First-principles data

SevenNet-0 (machine-learned potential) predicts that BeHgGeTe₄ [I-4, No. 82] has a mean atomic volume of 31.1 Å³/atom.
PET-OMat-S+D3(BJ) (machine-learned potential) predicts that InAl₆N₇ [R3m, No. 160] has a lowest zone-center optical phonon frequency (negative if imaginary) of 74.42 cm^-1.
HISS gives CsKPdI4 [Pmmm] a bulk elastic modulus of 8 GPa.
HSE06 hybrid DFT predicts that Sr₃Ag₂Sn₂P₄ [P-3m1, No. 164] has a calculated energy gap of 0.00 eV.